Calculated properties

When LiMn5Cl12 (C2/m) is calculated with r2SCAN+U+rVV10, the closest Mn–Cl contact distance is 2.42 angstrom and the closest Li–Cl contact distance is 2.54 angstrom.
We ran r²SCAN on Ba2RhIrSn4 (Amm2) and found that its closest Rh–Sn contact distance is 2.73 angstrom, its closest Ir–Sn contact distance is 2.75 angstrom, its closest Ba–Rh contact distance is 3.42 angstrom and its closest Ba–Ir contact distance is 3.43 angstrom.
When intermetallic Mg₅Zr₃ (P4/mmm, #123) is calculated with r²SCAN, the nearest-neighbour Mg–Mg distance is 3.11 angstrom and the nearest-neighbour Zr–Zr distance is 3.18 angstrom.
When Ta₂Nb₃B₆ (tantalum niobium boride) (Cmmm, #65) is calculated with r²SCAN, the nearest-neighbour B–B distance is 1.81 angstrom, the closest Ta–B contact distance is 2.37 angstrom and the closest Nb–B contact distance is 2.40 angstrom.
We ran r2SCAN+U on NaAgCu2F8 (I-4) and found that its closest Cu–F contact distance is 1.75 angstrom, its closest Ag–F contact distance is 2.11 angstrom and its closest Na–F contact distance is 2.29 angstrom.
We ran r²SCAN on intermetallic Sc₂Mg₅Al (Amm2, #38) and found that its closest Sc–Al contact distance is 3.00 angstrom, its nearest-neighbour Mg–Mg distance is 3.06 angstrom and its closest Sc–Mg contact distance is 3.06 angstrom.
When Na₂CuV₂O₄F₆·2H₂O (P2₁/c, #14) is calculated with r2SCAN+U, the closest O–H contact distance is 0.98 angstrom, the closest V–O contact distance is 1.60 angstrom, the closest V–F contact distance is 1.87 angstrom, the closest Cu–O contact distance is 1.94 angstrom and the closest Na–F contact distance is 2.25 angstrom.
When LaNiO₆RuSr (Pc, #7) is calculated with r2SCAN+U, the closest Ru–O contact distance is 1.95 angstrom, the closest Ni–O contact distance is 2.04 angstrom, the closest La–O contact distance is 2.43 angstrom and the closest Sr–O contact distance is 2.49 angstrom.
When intermetallic Pt₂CuZn₆ (C2/m, #12) is calculated with r²SCAN, the closest Cu–Zn contact distance is 2.63 angstrom, the closest Pt–Zn contact distance is 2.65 angstrom and the nearest-neighbour Zn–Zn distance is 2.65 angstrom.
When Zr2TiRh2In3 (Amm2) is calculated with r²SCAN, the closest Ti–Rh contact distance is 2.69 angstrom, the closest Zr–Rh contact distance is 2.76 angstrom and the closest Rh–In contact distance is 2.85 angstrom.
We ran r²SCAN on intermetallic LaNi₂ (I4₁/amd, #141) and found that its nearest-neighbour Ni–Ni distance is 2.33 angstrom and its closest La–Ni contact distance is 3.07 angstrom.
When Ce₄N₂STe₂ (C2/m, #12) is calculated with r²SCAN, the closest Ce–N contact distance is 2.22 angstrom, the closest Ce–S contact distance is 2.89 angstrom and the closest Ce–Te contact distance is 3.36 angstrom.
When Cu₃Se₄ (copper selenide) (C2/m, #12) is calculated with r²SCAN, the nearest-neighbour Se–Se distance is 2.39 angstrom and the closest Cu–Se contact distance is 2.44 angstrom.
We ran r²SCAN on PtSbSe (P3m1) and found that its closest Pt–Se contact distance is 2.62 angstrom and its closest Pt–Sb contact distance is 2.63 angstrom.
We ran r²SCAN on intermetallic ZrPd₆Ag (P4/mmm, #123) and found that its nearest-neighbour Pd–Pd distance is 2.80 angstrom, its closest Zr–Pd contact distance is 2.80 angstrom and its closest Pd–Ag contact distance is 2.81 angstrom.
When K2NbBr6 (I4/mmm) is calculated with r2SCAN+rVV10, the closest Nb–Br contact distance is 2.52 angstrom and the closest K–Br contact distance is 3.62 angstrom.
We ran r2SCAN+rVV10 on ordered CsHg₀.₅Cd₀.₅Cl₃ (Fm3̄m, #225) and found that its closest Cd–Cl contact distance is 2.60 angstrom, its closest Hg–Cl contact distance is 2.65 angstrom and its closest Cs–Cl contact distance is 3.71 angstrom.
When CuO₆PtTe (C2/c, #15) is calculated with r²SCAN, the closest Te–O contact distance is 1.93 angstrom, the closest Pt–O contact distance is 1.98 angstrom and the closest Cu–O contact distance is 2.00 angstrom.
When intermetallic La₆MgCo₃ (Cmc2₁, #36) is calculated with r²SCAN, the closest La–Co contact distance is 2.35 angstrom and the closest Mg–Co contact distance is 2.76 angstrom.
When intermetallic CaLa₂Pt₉ (R3̄m, #166) is calculated with r²SCAN, the nearest-neighbour Pt–Pt distance is 2.70 angstrom, the closest La–Pt contact distance is 3.09 angstrom and the closest Ca–Pt contact distance is 3.14 angstrom.
We ran r²SCAN on intermetallic VNi₆Sn (P4/mmm, #123) and found that its nearest-neighbour Ni–Ni distance is 2.45 angstrom, its closest V–Ni contact distance is 2.45 angstrom and its closest Ni–Sn contact distance is 2.56 angstrom.
When La₃In₅S₁₂ (lanthanum indium sulfide) (Ia3̄d, #230) is calculated with r2SCAN+rVV10, the closest In–S contact distance is 2.45 angstrom and the closest La–S contact distance is 3.03 angstrom.
When Ba2GaSi (Amm2) is calculated with r²SCAN, the closest Ga–Si contact distance is 2.59 angstrom, the closest Ba–Si contact distance is 3.45 angstrom and the closest Ba–Ga contact distance is 3.46 angstrom.
When intermetallic Mg₆RhAu₃ (P2₁/m, #11) is calculated with r²SCAN, the closest Mg–Rh contact distance is 2.66 angstrom, the closest Mg–Au contact distance is 2.69 angstrom and the nearest-neighbour Mg–Mg distance is 2.89 angstrom.